{"compound": "cadmium antimonide (CdSb)", "space_group": "Pbca", "system": "(010)-oriented surface, 12.4 Å thin film", "method": "HSE06", "ionization potential (IP) [eV]": 4.8}
{"compound": "InAlPAs", "space_group": "Pm", "system": "neutral Al interstitial, 24-atom cell", "method": "r2SCAN", "maximum host-atom displacement Δr_max [Å]": 0.144}
{"compound": "Al2NP", "space_group": "R-3m", "method": "PBEsol", "bulk modulus [GPa]": 151}
{"compound": "ZrTaCN", "space_group": "R3m", "system": "neutral N vacancy defect (Vac_N), 28-atom supercell", "method": "PBE", "mean radial displacement of the defect's first coordination shell (positive outward) [Å]": 0.051, "maximum host-atom displacement Δr_max [Å]": 0.068}